Compound & Symmetry & Functional & Result & expt. \\
\hline
Zr$_{3}$Sn$_{8}$O$_{22}$ & #4 & DFT-r2SCAN & density 6.57 g cm⁻³; signed distance to the hull of all other phases (positive above) 36 meV per atom; atomization energy per atom 5.54 eV/atom & - \\
ZnAl$_{2}$Sb$_{2}$I$_{2}$ & #115 & r2SCAN+D4 & density 4.44 g cm⁻³; signed distance to the hull of all other phases (positive above) 108 meV per atom & - \\
NaSr$_{4}$N$_{2}$I$_{3}$ & #166 & r2SCAN+rVV10 & density 4.74 g cm⁻³; signed distance to the hull of all other phases (positive above) 22 meV per atom; atomization energy per atom 3.64 eV/atom & - \\
Zr$_{5}$Pt$_{3}$ & #193 & DFT-r2SCAN & density 10.86 g cm⁻³; signed distance to the hull of all other phases (positive above) 16 meV per atom; atomization energy per atom 6.59 eV/atom; density of states at the Fermi energy 0.97 per eV per atom & - \\
rorisite (CaClF) & P4/nmm & r2SCAN+rVV10 & density 3.11 g cm⁻³; signed distance to the hull of all other phases (positive above) -44 meV per atom; atomization energy per atom 5.07 eV/atom & - \\
B2 thallium bromide & - & r2SCAN+rVV10 & density 7.68 g cm⁻³; atomization energy per atom 2.87 eV/atom & density 7.4529 g/cm³ (cubic, single crystal, 298 K), cohesive energy 111.5 kcal/mol, or 2.418 eV per atom (CsCl type) \\
Al$_{2}$YLuO$_{6}$ & R3 & DFT-r2SCAN & density 6.85 g cm⁻³; atomization energy per atom 6.85 eV/atom & - \\
YNiBi & #129 & r2SCAN+rVV10 & density 8.97 g cm⁻³; atomization energy per atom 4.55 eV/atom; density of states at the Fermi energy 0.256 per eV per atom & - \\